We ran GGA-PBEsol on the As$_{Ag}^{0}$ defect in AgCaAsO$_{4}$ [Cmcm] (28-atom simulation cell, with respect to the elemental phases) and found that its formation energy E$_{f}$ is 1.96 eV.
We ran HSE on a neutral Sn vacancy in Pd2CuSn [P4/mmm] (32-atom cell, from the pure elements) (remark: doubtful: it includes the strain energy of another functional's geometry) and found that its formation energy E$_{f}$ is 1.74 eV.
We ran GGA-PBEsol on the V$_{K}^{0}$ defect (site 2 of 2) in ThSrK$_{2}$S$_{4}$ [P2/m] (48-atom simulation cell, with respect to the elemental phases) and found that its formation energy E$_{f}$ is 3.86 eV.
When the Ga$_{Al}^{0}$ defect (next to 4 Sb) in Al$_{2}$Ga$_{4}$AsSb$_{5}$ [P1] (36-atom simulation cell, with respect to the elemental phases) is calculated with PET-MAD-S 1.6 (machine-learned potential), the formation energy E$_{f}$ is 0.02 eV.
We ran r²SCAN on the V$_{Si}^{0}$ defect (site 1 of 4) in Y$_{3}$CaSi$_{8}$ [P-4m2] (24-atom simulation cell, with respect to the elemental phases) (remark: doubtful) and found that its formation energy E$_{f}$ is -0.54 eV.
We ran GGA-PBEsol on a neutral Cs vacancy in Cs2InCl5 [I4mm] (32-atom cell, from the pure elements) and found that its formation energy E$_{f}$ is 5.48 eV.
When the V$_{Sc}^{0}$ defect in Ir$_{3}$RuSc$_{4}$ [I4/mmm] (32-atom simulation cell, with respect to the elemental phases) is calculated with PET-MAD-S 1.6 (machine-learned potential), the formation energy E$_{f}$ is 4.96 eV.
We ran r²SCAN+D3(BJ)-ATM on the O$_{i}^{0}$ defect in IrLi$_{6}$KO$_{6}$ [R-3m] (28-atom simulation cell, with respect to the elemental phases) (remark: doubtful: it includes the strain energy of another functional's geometry) and found that its formation energy E$_{f}$ is 0.75 eV.
We ran SCAN on the Mg$_{i}^{0}$ defect in Zn$_{4}$YMg [P6/mmm] (36-atom simulation cell, with respect to the elemental phases) (remark: doubtful: it includes the strain energy of another functional's geometry) and found that its formation energy E$_{f}$ is 1.01 eV.
When the V$_{Ga}^{0}$ defect (next to 2 Ga, 2 Hf and 5 Zr) in Ga$_{2}$ZrHf [C2] (32-atom simulation cell, with respect to the elemental phases) is calculated with MACE-MPA-0 (machine-learned potential), the formation energy E$_{f}$ is 2.64 eV.
We ran GGA-PBEsol on the V$_{S}^{0}$ defect (site 1 of 2) in Zn$_{4}$S$_{3}$Te [Amm2] (32-atom simulation cell, with respect to the elemental phases) and found that its formation energy E$_{f}$ is 3.03 eV.
We ran PET-MAD-S 1.6 (machine-learned potential) on the V$_{Al}^{0}$ defect (next to 10 Al, 1 Cu and 1 Mo) in Al$_{10}$CuMo [P-1] (36-atom simulation cell, with respect to the elemental phases) and found that its formation energy E$_{f}$ is 0.69 eV.
We ran PET-OMAD-S+D3(BJ) (machine-learned potential) on the V$_{N}^{0}$ defect (next to 1 Ge and 3 Si) in SnGe$_{2}$Si$_{3}$N$_{8}$ [R-3m] (28-atom simulation cell, with respect to the elemental phases) and found that its formation energy E$_{f}$ is 3.46 eV.
When the V$_{Te}^{0}$ defect in CuTa$_{4}$Te$_{4}$Se$_{4}$ [I-4m2] (26-atom simulation cell, with respect to the elemental phases) is calculated with GGA-PBEsol, the formation energy E$_{f}$ is 2.31 eV.
We ran r²SCAN on the Sn$_{Se}^{0}$ defect (site 1 of 3) in SnCd$_{4}$Se$_{5}$ [C2/m] (30-atom simulation cell, with respect to the elemental phases) and found that its formation energy E$_{f}$ is 2.07 eV.
When the V$_{Mn}^{0}$ defect in MnGeCl$_{4}$ [C2/m] (36-atom simulation cell, with respect to the elemental phases) is calculated with r²SCAN+rVV10, the formation energy E$_{f}$ is 3.58 eV.